When potassium auride in Cmcm, #63 is calculated with r²SCAN, the cell volume per atom is 32 Å^3/atom.